crystal & space group & system & method & remark & result \\
\hline
diamond cubic Si & Fd-3m & interstitial Zr, in its lowest form at each charge & HSE06 hybrid DFT & the spin is unsure & change in defect formation energy at -1.5% volumetric strain under hydrostatic deformation, charge state 0 122 meV; change in defect formation energy at +1.5% volumetric strain under hydrostatic deformation, charge state 0 -117 meV; formation energy shift for q = 0 under -2% in-plane biaxial strain on (001), energetically preferred orientation 164 meV; formation energy shift for q = 0 under +2% in-plane biaxial strain on (001), energetically preferred orientation -256 meV; strain-induced shift in formation energy for the lowest-energy defect orientation, uniaxial stress along [110], -1% strain, q = 0 36 meV; strain-induced shift in formation energy for the lowest-energy defect orientation, uniaxial stress along [110], +1% strain, q = 0 -58 meV \\
non-crystalline InGaZnO$_4$ & - & Ga atom (bonded to 5 O; 4.00 Å from the defect) at an O vacancy holding one H (charge +1; as H on metal; the missing O was bonded to 1 Ga and 3 Zn; nearest metals Zn at 1.8 Å, Zn at 1.9 Å, Zn at 2.6 Å, Ga at 3.0 Å and In at 3.4 Å) & LAK on r2SCAN geometries & such values missed their lab check; a learned potential made the glass; the sign means little, as η is near 1 & ⁷¹Ga quadrupolar coupling constant C_Q 10.9 MHz \\
amorphous oxide of In and Zn in the atomic ratio 1:3 & - & O atom (bonded to 1 In and 3 Zn; 3.58 Å from the defect) at an O vacancy (charge +2; the missing O was bonded to 4 Zn; nearest metals Zn at 2.4 Å, Zn at 2.5 Å, Zn at 2.5 Å, Zn at 2.6 Å and Zn at 2.8 Å) & r2SCAN meta-GGA & such values missed their lab check; a learned potential made the glass & ¹⁷O quadrupole coupling constant (C_Q) 3.01 MHz; η (EFG) 0.43 \\
vacuum-separated Hf$_{0.5}$Zr$_{0.5}$O$_2$ (110) slab containing 8 cation planes and constructed from the non-centrosymmetric orthorhombic structure (space group Pca2_1) & - & polar axis c, Hf and Zr in alternate planes, 1×2 cell, bare & r2SCAN+rVV10 & not checked against measurements & mean cation–O bond length for 2-coordinate O at the surface 2.00 Å; average Bader charge on surface O atoms bonded to 2 cations -1.26 e; mean cation–O bond length for 3-coordinate O at the surface 2.11 Å; average Bader charge on surface O atoms bonded to 3 cations -1.31 e \\
OH-terminated amorphous HfO$_2$ (6.7 OH nm⁻²) & - & reaction [C6H5S]* + Hf(NMe2)4 → NMe2* + [C6H5S]Hf(NMe2)3 (Hf(NMe2)4 = tetrakis(dimethylamido)hafnium) at a full inhibitor layer of benzenethiol (bound by PhSH + OH* → C6H5S* + H2O; 4.2 per nm²), less one molecule per cell,, 1.19 nm² cell, gas at 10 Pa & transition-state theory on r2SCAN+rVV10 & not checked against measurements; from a constrained structure, not a true saddle; one patch of a glass that a learned potential made; the separated products may be too high; the true top may be higher; with estimated vibrations & lg(r$_{net}$ / s⁻¹) per site, competing pathways excluded, T = 150 °C 1.5; lg(r$_{net}$ / s⁻¹) per site, competing pathways excluded, T = 250 °C 0.1; lg(r$_{net}$ / s⁻¹) per site, competing pathways excluded, T = 350 °C -0.9 \\
single Rh atom adsorbed on Cu(110) & - & - & RPBE & the same calculation in r2SCAN+rVV10 missed its lab check on barriers & lowest hopping diffusion barrier 0.380 eV; hopping diffusion barrier E$_{hop}$ along the next-easiest direction after the easiest 1.812 eV; surface exchange barrier 0.322 eV \\
SiH(NMe2)3 adsorbed on amorphous SiO2 with 4.1 OH per nm² & - & coverage 0.69 per nm², intact & rev-vdW-DF2//r2SCAN+rVV10 & the same calculation in r2SCAN+rVV10 missed its lab check; one small patch, and a learned potential made the glass; the surface is metastable, as it has a lower form & binding energy to the surface (negative if bound) -1.20 eV \\
dissociation of an isolated RuFCl$_2$ molecule into RuFCl and Cl⁻ upon capture of a free electron & - & - & CCSD(T)//ωB97X-D3(BJ) & not checked against measurements & thermochemical onset at 0 K -1.20 eV \\
oxygen vacancy with 2 incorporated hydrogen atoms near the interface of amorphous HfO$_2$ on amorphous In$_2$O$_3$ & - & 2.0 Å into the amorphous HfO2 from interface 1 & HSE06 hybrid DFT & one site in one model; shallow levels aren't counted; the passivant doesn't stay bonded at the defect & only stable charge state within the gap of amorphous In$_2$O$_3$ 4 e \\
zinc-blende SiGe & - & iron incorporated on the silicon sublattice (Fe$_\text{Si}$), an ordered alloy, net spin 4 μB at charge 0 and 5 μB at charge -1 & HISS & the spin is unsure; this method missed its lab check & (0/-1) defect level above the top of the valence band 0.24 eV; (0/-1) defect level below the bottom of the conduction band 1.11 eV \\
C–N bond cleavage in chemisorbed CN, leaving C and N adatoms on Mo(111) & - & - & RPBE//rev-vdW-DF2 & - & forward barrier E$_a$,fwd, referenced to the adsorbed reactant 0.79 eV \\
4H-SiC(000$\bar{1}$) with bilayer-height steps and H termination away from the reaction site & - & reaction SiHCl3(g) → SiHCl2* + Cl* (dissociative adsorption) at two neighbouring atoms of a step's edge (bare Si and bare Si), 2.62 nm² cell & r2SCAN+rVV10 & this method missed its lab check on barriers; a lower path may exist; a spin crossing wasn't calculated; its electronic state is in doubt & activation barrier relative to the adsorbed state 0.32 eV; energy barrier of the reverse step 3.04 eV; energetic span of the reaction path (largest rise from any state to a later one) 0.32 eV \\